Simulation summary

- nickel disilicide [Fm-3m], Cu randomly substituted for Si, 18% of Si sites, equivalent to 12.1 per 100 total lattice sites, no thermal vibrations, isotropic average: r2SCAN + Kubo-Greenwood on PBEsol geometries (remark: over 15% unsure, as the sampled cells differ) residual resistivity 47.6 μΩ cm, residual resistivity per defect concentration 3.9 μΩ cm per % of sites
- AlSc2 [P63/mmc], site-exchange disorder, long-range order parameter S = 0.76, with 1 fully ordered and 0 fully disordered, static lattice, directionally averaged: r2SCAN + Kubo-Greenwood on PBEsol geometries (remark: not checked against measurements) residual resistivity 187 μΩ cm